First-principles data

We ran revPBE+D3(BJ) on InNaSe2 (R-3m) (uniaxial strain ∥ [1-100]: -1.2%) and found that its wavenumber of the lowest-lying optical phonon at the Brillouin zone centre (negative if imaginary) is 101.6 cm^-1. We ran GGA-PBEsol on CdHgS2 (P3m1) and found that its wavenumber of the lowest-lying optical phonon at the Brillouin zone centre (negative if imaginary) is 32.60 cm^-1. When Ag3CuO2 (R-3m) is calculated with GGA-PBE, the wavenumber of the lowest-lying optical phonon at the Brillouin zone centre (negative if imaginary) is 49.78 cm^-1. When MgZnO2 (P-4m2) is calculated with DFT-LDA, the wavenumber of the lowest-lying optical phonon at the Brillouin zone centre (negative if imaginary) is 184.8 cm^-1, the average high-frequency dielectric constant is 3.708, the direction-averaged n(0) is 1.925 and the optical birefringence (extraordinary minus ordinary) is -0.029. We ran GGA-PBE on O3SrTi (Amm2) and found that its wavenumber of the lowest-lying optical phonon at the Brillouin zone centre (negative if imaginary) is -45.10 cm^-1, its average high-frequency dielectric constant is 5.910 and its direction-averaged n(0) is 2.431. In the lab, O3SrTi (Pm-3m) shows a refractive index of 2.49. In the lab, O3SrTi (perovskite, Pm-3m) shows an electronic permittivity of 5.2. We ran GGA-PBE on pyrite-type RhSe2 (Pa-3) and found that its wavenumber of the lowest-lying optical phonon at the Brillouin zone centre (negative if imaginary) is 69.10 cm^-1. We ran GFN1-xTB (tight binding) on Sn3Ge3Si2 (P3m1) and found that its wavenumber of the lowest-lying optical phonon at the Brillouin zone centre (negative if imaginary) is 18.70 cm^-1. When AlAs4B3 (Pmm2) (under 1.5 GPa) is calculated with PBE+D3(BJ), the wavenumber of the lowest-lying optical phonon at the Brillouin zone centre (negative if imaginary) is -225.3 cm^-1. We ran PET-OMat-S (machine-learned potential) on Cl2P2ScTa (R-3m) and found that its wavenumber of the lowest-lying optical phonon at the Brillouin zone centre (negative if imaginary) is -117.4 cm^-1. When FeNbZn2 (P4/mmm) is calculated with PET-OMat-S (machine-learned potential), the wavenumber of the lowest-lying optical phonon at the Brillouin zone centre (negative if imaginary) is 128.0 cm^-1. We ran GGA-PBE on Co2RhTa (P4/mmm) and found that its wavenumber of the lowest-lying optical phonon at the Brillouin zone centre (negative if imaginary) is 131.5 cm^-1. We ran PET-MAD-S 1.6 (machine-learned potential) on AsGa2In2Sb3 (Pmm2) and found that its wavenumber of the lowest-lying optical phonon at the Brillouin zone centre (negative if imaginary) is 45.61 cm^-1. We ran GGA-PBEsol on MgCdZnS3 (P3m1) and found that its wavenumber of the lowest-lying optical phonon at the Brillouin zone centre (negative if imaginary) is 49.50 cm^-1, its average high-frequency dielectric constant is 5.460 and its direction-averaged n(0) is 2.337. We ran MACE-MPA-0+D3(BJ) (machine-learned potential) on CaO3Zr (R-3) and found that its wavenumber of the lowest-lying optical phonon at the Brillouin zone centre (negative if imaginary) is 155.0 cm^-1. We ran PET-OMAD-S (machine-learned potential) on BInN2 (P3m1) (fixed GaBN2 cell) and found that its wavenumber of the lowest-lying optical phonon at the Brillouin zone centre (negative if imaginary) is 135.8 cm^-1. We ran GGA-PBEsol on fluorite-type Al2Cu (Fm-3m) (+1.5% equibiaxial strain in (001)) and found that its wavenumber of the lowest-lying optical phonon at the Brillouin zone centre (negative if imaginary) is 254.0 cm^-1. When 4H-CSi (P63mc) ((0001) in-plane biaxial strain of +2.25%, no out-of-plane cell relaxation) is calculated with MEAM (force field), the wavenumber of the lowest-lying optical phonon at the Brillouin zone centre (negative if imaginary) is 102.3 cm^-1. We ran PET-MAD-S 1.6 (machine-learned potential) on NaNbS2 (P63/mmc) (-2.25% biaxial strain in the (0001) plane) and found that its wavenumber of the lowest-lying optical phonon at the Brillouin zone centre (negative if imaginary) is 57.16 cm^-1. When C4VZr3 (Pm-3m) is calculated with SevenNet-0 (machine-learned potential), the wavenumber of the lowest-lying optical phonon at the Brillouin zone centre (negative if imaginary) is 120.7 cm^-1. When AlO3Y (C2/m) is calculated with MACE-MPA-0 (machine-learned potential), the wavenumber of the lowest-lying optical phonon at the Brillouin zone centre (negative if imaginary) is -130.8 cm^-1. We ran r²SCAN+rVV10 on alpha-GeTe (R3m) and found that its wavenumber of the lowest-lying optical phonon at the Brillouin zone centre (negative if imaginary) is 97.22 cm^-1. When fluorite-type PtSn2 is calculated with GGA-PBEsol, the wavenumber of the lowest-lying optical phonon at the Brillouin zone centre (negative if imaginary) is 131.2 cm^-1. We ran SevenNet-l3i5 (machine-learned potential) on CdO3Sn (C2/m) and found that its wavenumber of the lowest-lying optical phonon at the Brillouin zone centre (negative if imaginary) is -44.70 cm^-1. When CaCdAsI (Pmm2) is calculated with GGA-PBEsol, the wavenumber of the lowest-lying optical phonon at the Brillouin zone centre (negative if imaginary) is 27.01 cm^-1.